Computed values

Crystal & Case & Method & Remark & ¹⁹⁷Au Fermi contact term a_iso [MHz] & b(¹⁹⁷Au) (A_∥ = A_iso + 2b) [MHz] \\
\hline
4H-silicon carbide & Au_Si, 4H polytype, charge +1, spin 1, on the hexagonal site of Si, about Cs symmetry, nucleus: Au with 4 C at 2.09 to 2.14 Å, part of the defect, 2.14 Å from the atom with the most spin & DD-PBE0 on HSE06 geometries & transition-metal guests' couplings missed their lab check; the ground state is unsure; the orbital term is left out, and may be large & -65.0 & -9.94 \\